[PBEsol+DMFT] orthorhombic CaCu2O3 [Pmmn, No. 59]: largest lasting moment of a d shell in the paramagnet = 0.821 μB, largest instantaneous moment of a d shell = 0.930 μB
[PBEsol+DMFT] KV3Sb5 [P6/mmm], Ga substituting for Sb (6-fold site), 1 in 15: largest lasting moment of a d shell in the paramagnet = 0.306 μB, largest instantaneous moment of a d shell = 1.905 μB
[PBEsol+DMFT] Nb3Ru5Co2Ag2 [Pm], neutral Nb-on-Co antisite (next to 1 Co, 4 Nb and 7 Ru), 24-atom cell: largest lasting moment of a d shell in the paramagnet = 0.416 μB, largest instantaneous moment of a d shell = 1.730 μB
[PBEsol+DMFT] monoclinic Ni3AgSn2Sb (010) [Cm, No. 8], 8.2 Å thick film: largest lasting moment of a d shell in the paramagnet = 0.148 μB, largest instantaneous moment of a d shell = 0.974 μB, mass enhancement of the quasiparticles = 1.317
[PBEsol+DMFT] NiSe [P42/mnm], (100) surface, 9.6 Å film: largest lasting moment of a d shell in the paramagnet = 0.204 μB, largest instantaneous moment of a d shell = 1.101 μB, mass enhancement of the quasiparticles = 1.442
[PBEsol+DMFT] orthorhombic CsCoS2 [Immm, No. 71]: largest lasting moment of a d shell in the paramagnet = 0.715 μB, largest instantaneous moment of a d shell = 1.678 μB
[PBEsol+DMFT] tetragonal Mo2CoNi [P4/mmm, No. 123]: largest lasting moment of a d shell in the paramagnet = 0.397 μB, largest instantaneous moment of a d shell = 1.758 μB
[PBEsol+DMFT] TaFeGe [P63mc]: largest lasting moment of a d shell in the paramagnet = 0.744 μB, largest instantaneous moment of a d shell = 1.847 μB, mass enhancement of the quasiparticles = 1.690
[PBEsol+DMFT] monoclinic Mn2SnS6 [C2/m, No. 12], neutral S vacancy (next to 1 Mn and 2 Sn), supercell of 27 atoms: largest lasting moment of a d shell in the paramagnet = 3.868 μB, largest instantaneous moment of a d shell = 4.000 μB
[PBEsol+DMFT] V3Ru2Fe2 [R-3m], (0001) surface, 11.8 Å film: largest lasting moment of a d shell in the paramagnet = 1.796 μB, largest instantaneous moment of a d shell = 2.375 μB
[PBEsol+DMFT] rhombohedral PdNiF6 (11-20) [R-3, No. 148], 7.4 Å thick film: largest lasting moment of a d shell in the paramagnet = 1.922 μB, largest instantaneous moment of a d shell = 1.944 μB
[PBEsol+DMFT] trigonal TaCrGaC [P-3m1, No. 164], Se-for-C substitution (next to 6 Cr), sublattice concentration 1/8: largest lasting moment of a d shell in the paramagnet = 0.695 μB, largest instantaneous moment of a d shell = 2.082 μB
[PBEsol+DMFT] YMnAl3 [Pm-3m]: largest lasting moment of a d shell in the paramagnet = 0.206 μB, largest instantaneous moment of a d shell = 1.800 μB, mass enhancement of the quasiparticles = 1.194
[PBEsol+DMFT] monoclinic Al2V2O7 [C2/c, No. 15]: largest lasting moment of a d shell in the paramagnet = 0.811 μB, largest instantaneous moment of a d shell = 1.607 μB
[PBEsol+DMFT] monoclinic Li2Cu2TeO6 [C2/m, No. 12], neutral Cu vacancy, supercell of 33 atoms: largest lasting moment of a d shell in the paramagnet = 0.956 μB, largest instantaneous moment of a d shell = 1.002 μB
[PBEsol+DMFT] L21 TaCo2Al: largest lasting moment of a d shell in the paramagnet = 0.475 μB, largest instantaneous moment of a d shell = 1.449 μB
[PBEsol+DMFT] tetragonal TaMnPt2 [I4/mmm, No. 139], Hf-for-Ta substitution, sublattice concentration 1/9: largest lasting moment of a d shell in the paramagnet = 2.933 μB, largest instantaneous moment of a d shell = 3.238 μB
[PBEsol+DMFT] rhombohedral LaGaO3 [R-3c, No. 167], Mo-for-Ga substitution, sublattice concentration 1/8: largest lasting moment of a d shell in the paramagnet = 2.654 μB, largest instantaneous moment of a d shell = 2.851 μB
[PBEsol+DMFT] orthorhombic V6Co5Ir [Immm, No. 71]: largest lasting moment of a d shell in the paramagnet = 0.875 μB, largest instantaneous moment of a d shell = 1.965 μB, mass enhancement of the quasiparticles = 2.170
[PBEsol+DMFT] monoclinic CuSO3 [C2/m, No. 12], neutral Cu vacancy, supercell of 30 atoms: largest lasting moment of a d shell in the paramagnet = 0.709 μB, largest instantaneous moment of a d shell = 0.927 μB
[PBEsol+DMFT] tetragonal BaYCo4P4 [P4/mmm, No. 123], neutral Y vacancy, supercell of 40 atoms: largest lasting moment of a d shell in the paramagnet = 0.273 μB, largest instantaneous moment of a d shell = 1.396 μB
[PBEsol+DMFT] monoclinic MnPt2Cu6 [C2/m, No. 12] (remark: not the ground state): largest lasting moment of a d shell in the paramagnet = 3.707 μB, largest instantaneous moment of a d shell = 3.833 μB
[PBEsol+DMFT] tetragonal Co2AuS4 [I4_1/amd, No. 141], neutral Au vacancy, supercell of 28 atoms: largest lasting moment of a d shell in the paramagnet = 0.093 μB, largest instantaneous moment of a d shell = 1.336 μB
[PBEsol+DMFT] rhombohedral Mn3C2 (0001) [R-3c, No. 167], 6.6 Å thick film: largest lasting moment of a d shell in the paramagnet = 2.154 μB, largest instantaneous moment of a d shell = 2.736 μB
[PBEsol+DMFT] hexagonal TiBiSe2 [P-6m2, No. 187], neutral Bi vacancy, supercell of 36 atoms: largest lasting moment of a d shell in the paramagnet = 0.425 μB, largest instantaneous moment of a d shell = 1.583 μB
[PBEsol+DMFT] tetragonal ErTiSi (001) [P4/nmm, No. 129], 7.5 Å thick film: largest lasting moment of a d shell in the paramagnet = 0.367 μB, largest instantaneous moment of a d shell = 1.656 μB, mass enhancement of the quasiparticles = 1.356
[PBEsol+DMFT] RhGa [P213]: largest lasting moment of a d shell in the paramagnet = 0.054 μB, largest instantaneous moment of a d shell = 1.179 μB, mass enhancement of the quasiparticles = 1.105
[PBEsol+DMFT] A15 Cr3Rh: largest lasting moment of a d shell in the paramagnet = 0.557 μB, largest instantaneous moment of a d shell = 2.114 μB
[PBEsol+DMFT] orthorhombic In2MnTeO8 [Cmmm, No. 65], Mg-for-In substitution, sublattice concentration 1/4: largest lasting moment of a d shell in the paramagnet = 2.971 μB, largest instantaneous moment of a d shell = 3.185 μB
[PBEsol+DMFT] monoclinic Hf2CoSn (100) [P2_1/m, No. 11], 16.3 Å thick film: largest lasting moment of a d shell in the paramagnet = 0.123 μB, largest instantaneous moment of a d shell = 1.442 μB, mass enhancement of the quasiparticles = 1.073
[PBEsol+DMFT] tetragonal CaIrFeGe2 [I-4m2, No. 119], Cu-for-Fe substitution, sublattice concentration 1/5: largest lasting moment of a d shell in the paramagnet = 1.190 μB, largest instantaneous moment of a d shell = 2.054 μB
[PBEsol+DMFT] orthorhombic Mg5Pt6Al [Immm, No. 71], Ni-for-Pt substitution (13-fold site), sublattice concentration 1/12: largest lasting moment of a d shell in the paramagnet = 0.035 μB, largest instantaneous moment of a d shell = 0.920 μB